SrCu2O3 (Cmmm): calculated and measured properties

Debye temperature
- calculated, r²SCAN: 433 K
- measured: 400 K (calorimetric, approximate value, low-temperature specific heat)